reaction Ru(tmm)(CO)3* + O* → Ru(CO)3* + CH2C(CH2)CH2O* on Ru(0001), tmm: trimethylenemethane by optB88-vdW//rev-vdW-DF2 (remark: the same calculation in rev-vdW-DF2 missed its lab check; DFT didn't follow the whole path) → activation energy relative to the separately adsorbed reactants 1.85 eV
hydrogen abstraction from NH3* by acac*, yielding NH2* and Hacac*, on Mo(111), Hacac: acetylacetone (enol), acac: acetylacetonate by optB88-vdW//rev-vdW-DF2 (remark: the same calculation in rev-vdW-DF2 missed its lab check) → activation energy relative to the separately adsorbed reactants 1.09 eV